formula	case	method	remark	result
P incorporated interstitially just under the mixed Al–Sc termination of Al$_{3}$Sc(111)	1.1 P atoms/nm², most stable site up to 2.15 Å deep	BEEF-vdW on rescaled rev-vdW-DF2 geometries	the same calculation in rev-vdW-DF2 missed its lab check on pure metals; a host atom moved far off its site; metastable, as a structure with a displaced host atom lies over 1 eV lower	E$_{abs}$(P) vs. PH$_{3}$(g) − 3/2 H$_{2}$(g) (exothermic if < 0) 0.40 eV; energy with respect to surface-adsorbed P 1.70 eV
subsurface O_i in Ru(0001)	1.7 O atoms/nm², most stable site 2.15 to 4.3 Å deep	BEEF-vdW on rescaled rev-vdW-DF2 geometries	the same calculation in rev-vdW-DF2 missed its lab check on pure metals	reaction energy for H$_{2}$O(g) → O(absorbed) + H$_{2}$(g) (negative if exothermic) 3.73 eV; energy with respect to surface-adsorbed O 4.18 eV
C incorporated interstitially just under the mixed Co–Si termination of CoSi$_{2}$(110)	1.2 C atoms/nm², most stable site 2.15 to 4.3 Å deep	RPBE on rescaled rev-vdW-DF2 geometries	the same calculation in rev-vdW-DF2 missed its lab check on pure metals; metastable, as a structure with a displaced host atom lies lower	C absorption energy relative to CH$_{4}$(g) − 2 H$_{2}$(g) (negative if exothermic) 4.08 eV; energy with respect to surface-adsorbed C 1.44 eV
subsurface H_i in Pt(111)	2.1 H atoms/nm², most stable site up to 2.15 Å deep	r²SCAN+rVV10 on rescaled rev-vdW-DF2 geometries	the same calculation in rev-vdW-DF2 missed its lab check on pure metals	incorporation energy of H with μ_H = ½ E(H$_{2}$) (gas-phase molecule, negative if exothermic) 0.26 eV; energy with respect to surface-adsorbed H 0.88 eV
boron interstitial in the subsurface region of tetragonal MoSi$_{2}$(112) (Si-terminated)	1.2 B atoms/nm², most stable site 2.15 to 4.3 Å deep	BEEF-vdW on rescaled rev-vdW-DF2 geometries	the same calculation in rev-vdW-DF2 missed its lab check on pure metals	E$_{abs}$(B) vs. BH$_{3}$(g) − 3/2 H$_{2}$(g) (exothermic if < 0) -0.20 eV; energy with respect to surface-adsorbed B -0.45 eV
subsurface C_i in Rh(110)	1.6 C atoms/nm², most stable site 2.15 to 4.3 Å deep	BEEF-vdW on rescaled rev-vdW-DF2 geometries	the same calculation in rev-vdW-DF2 missed its lab check on pure metals	C absorption energy relative to CH$_{4}$(g) − 2 H$_{2}$(g) (negative if exothermic) 2.15 eV; energy with respect to surface-adsorbed C 0.87 eV
interstitially dissolved nitrogen just under the stepped (321) face of molybdenum	1.8 N atoms/nm², most stable site up to 2.15 Å deep	BEEF-vdW on rescaled rev-vdW-DF2 geometries	the same calculation in rev-vdW-DF2 missed its lab check on pure metals	E$_{abs}$(N) vs. NH$_{3}$(g) − 3/2 H$_{2}$(g) (exothermic if < 0) 1.05 eV; energy with respect to surface-adsorbed N 1.64 eV
C absorbed interstitially just under the Si-terminated (111) surface of TiSi$_{2}$ (C54)	axes a < b < c, 1.5 C atoms/nm², most stable site 2.15 to 4.3 Å deep	RPBE on rescaled rev-vdW-DF2 geometries	the same calculation in rev-vdW-DF2 missed its lab check on pure metals; the clean surface is partly reconstructed	C absorption energy relative to CH$_{4}$(g) − 2 H$_{2}$(g) (negative if exothermic) 3.38 eV
subsurface S_i in Al(111)	2.0 S atoms/nm², most stable site up to 2.15 Å deep	r²SCAN+rVV10 on rescaled rev-vdW-DF2 geometries	the same calculation in rev-vdW-DF2 missed its lab check on pure metals; a host atom moved far off its site	reaction energy for H$_{2}$S(g) → S(absorbed) + H$_{2}$(g) (negative if exothermic) 0.77 eV; energy with respect to surface-adsorbed S 2.65 eV
subsurface interstitial H under the Al-terminated RuAl(100) surface	1.4 H atoms/nm², most stable site up to 2.15 Å deep	RPBE on rescaled rev-vdW-DF2 geometries	the same calculation in rev-vdW-DF2 missed its lab check on pure metals; has an imaginary mode, so a lower structure may lie near	incorporation energy of H with μ_H = ½ E(H$_{2}$) (gas-phase molecule, negative if exothermic) 0.57 eV; energy with respect to surface-adsorbed H 0.73 eV